Calculated properties

| Crystal | Space group | Functional | Result |
|---|---|---|---|
| MgPtIn4 | Cmcm, no. 63 | r2SCAN | d_NN(Mg–Pt) 2.77 angstrom; d_NN(Pt–In) 2.80 angstrom; smallest indium–indium separation d_min 2.88 angstrom |
| Mg5ZnIn4 | P4/mmm | r2SCAN | d_NN(Mg–Zn) 2.85 angstrom; d_NN(Mg–In) 3.16 angstrom |
| RbVO(SO4)2 | P2_12_12_1, no. 19 | r2SCAN | d_NN(S–O) 1.43 angstrom; d_NN(V–O) 1.55 angstrom; d_NN(Rb–O) 2.77 angstrom |
| K2Ni3PdF12 | R-3m, no. 166 | r²SCAN+U | d_NN(Pd–F) 1.92 angstrom; d_NN(Ni–F) 1.96 angstrom; d_NN(K–F) 2.77 angstrom |